Calculated properties

We ran r²SCAN+rVV10 on CmHBr2 (space group P63/mmc) and found that its E_form is -1.7 eV atom⁻¹.